Simulation summary

r²SCAN+rVV10 run on a 2-atom Ta cluster on bare ZrN(100), lowest flat-lying form finished: d_min(Ta-Ta) in the cluster = 2.48 Å, minimum distance to surface N atoms = 2.01 Å, cluster charge by Bader (QTAIM) partitioning = -0.16 e, Hirshfeld net spin population N↑ − N↓ of the cluster = 0.6 μ_B, cluster adhesion energy referenced to the unrelaxed gas-phase cluster in its supported shape (positive means bound) = 8.15 eV